First-principles data

Task: estimate the r²SCAN result for tetragonal Hf3H2S2 [I4_1/acd].
Answer: average volume per atom 13.5 Å3/atom